Calculated properties

We ran Stillinger-Weber (force field) on ZnHgCdTe3 (P3m1, No. 156) (-3.6% (0001) biaxial strain) (remark: without LO-TO splitting) and found that its highest zone-center phonon frequency is 271 cm-1.

When Nb4Zr2C3 (P-3m1, No. 164) is calculated with PET-OMat-S (machine-learned potential) (remark: without LO-TO splitting), the highest zone-center phonon frequency is 585 cm-1.